compound & case & method & remark & preferred charge state for a Fermi level at the valence band top of amorphous Al$_{2}$O$_{3}$ [e] & defect charge state with the Fermi level at the conduction band edge of amorphous Al$_{2}$O$_{3}$ [e] \\
\hline
oxygen-vacancy–fluorine complex near the interface of an amorphous Al$_{2}$O$_{3}$ film on amorphous SiO$_{2}$ & 0.6 Å deep in a-Al$_{2}$O$_{3}$, measured from interface 1 & HISS & one site in one model; shallow levels aren't counted; includes a wider rearrangement of the stack & 1 & -1 \\